Computed values

Within LDA on r2SCAN+rVV10 geometries, a polar orthorhombic Hf₀.₅Zr₀.₅O₂(111) thin film (space group Pca2_1) with iridium (111) top and bottom electrodes shorted together (6 cation planes thick, ordered alloy, fcc Ir strained to fit the film, abrupt single-domain model, polarization counted from cubic fluorite, with 1/2 F added for each outermost cation at its top interface, polarized away from the top interface) (remark: not checked against measurements) is found to have an out-of-plane electric field in the film (negative when opposite to the polarization) of -0.2 MV/cm.